Calculated properties

Within DFT (PBEsol), the band of the bend of OH bonded to B and Hf (the higher in wavenumber of 2 such; one mode per cell) at the reacting site after the step B-O-H* + HfCl4 → B-O-HfCl3* + HCl (earlier: BCl3 binds at O-H and loses Cl as HCl, then H2O replaces the grafted group's Cl with OH, releasing HCl (twice)) on hydroxylated (101) face of α-cristobalite SiO2 with 4.9 OH nm⁻² present as single silanols (1.6 nm² cell) (remark: not checked against measurements; the product may have lower forms) is found to have an infrared intensity (per cell, field normal to the surface) of 0.2 km/mol.